Calculated properties

We ran r2SCAN+rVV10 on polar o-phase (Pca21) ZrO2(001) with RhAl(110) top and bottom contacts shorted together (8 cation planes thick, CsCl-type RhAl strained to fit the film, abrupt single-domain model, polarization counted from cubic fluorite, polarized from bottom to top, with one O moved from the film's outermost layer into the electrode at the top interface, one per 80 Å², neutral cell, planes counted from the interface that the polarization points away from) (remark: not checked against measurements; an electrode reconstructed; the defect may be spread over several sites) and found that its ΔE_band relative to EF at cation plane no. 7 (defective − defect-free) is -0.10 eV and its ΔE_band relative to EF at cation plane no. 8 (defective − defect-free) is -0.01 eV.

We ran r2SCAN+rVV10 on a ferroelectric o-phase (Pca21) Hf0.5Zr0.5O2 (001) layer between two grounded W (110) contacts (8-cation-layer film, cation-ordered, strained bcc W electrodes matching the film, abrupt single domain, cubic fluorite taken as zero polarization, P pointing from bottom interface to top, one O added between cation planes 5 and 6 from the bottom, 1 per 79 Å², charge-neutral cell, counting starts at the interface P points away from) (remark: not checked against measurements) and found that its ΔE_band relative to EF at cation plane no. 7 (defective − defect-free) is 0.20 eV and its ΔE_band relative to EF at cation plane no. 8 (defective − defect-free) is -0.11 eV.

We ran r2SCAN+rVV10 on a short-circuited MIM structure (insulator: wurtzite AlN(0001), electrodes: RuAl(110)) (8 cation planes thick, CsCl-type RuAl strained to fit the film, abrupt single-domain model, polarized from bottom to top, with one N moved from the film's outermost layer into the electrode at the top interface, one per 83 Å², neutral cell, planes counted from the interface that the polarization points away from) (remark: not checked against measurements; the electrode is strained by up to 6.2%; an electrode reconstructed) and found that its ΔE_band relative to EF at cation plane no. 7 (defective − defect-free) is -0.34 eV and its ΔE_band relative to EF at cation plane no. 8 (defective − defect-free) is -0.14 eV.

We ran r2SCAN+rVV10 on a ferroelectric o-phase (Pca21) Hf0.5Zr0.5O2 (001) layer between two grounded Hf (0001) contacts (8 cation planes thick, ordered alloy, hcp Hf strained to fit the film, abrupt single-domain model, polarization counted from cubic fluorite, polarized from bottom to top, with one O moved from the film's outermost layer into the electrode at the bottom interface, one per 79 Å², neutral cell, planes counted from the interface that the polarization points away from) (remark: not checked against measurements; the electrode is strained by up to 5.1%) and found that its ΔE_band relative to EF at cation plane no. 7 (defective − defect-free) is 0.00 eV and its ΔE_band relative to EF at cation plane no. 8 (defective − defect-free) is 0.00 eV.